Simulation summary

* Ba2IrO4 (I4/mmm), +1% biaxial strain in the (110) plane, other dimensions held: r2SCAN mean distance to the closest neighbouring atom 2.234 Å, shortest Ba–neighbor distance in the first coordination shell 2.731 Å, d_max from Ba to its first coordination shell 2.867 Å
* CdLiRbO2 (C2/m, #12), +3% biaxial strain parallel to (001), zero out-of-plane strain: r2SCAN mean distance to the closest neighbouring atom 2.255 Å, shortest Li–neighbor distance in the first coordination shell 2.043 Å, d_max from Li to its first coordination shell 2.104 Å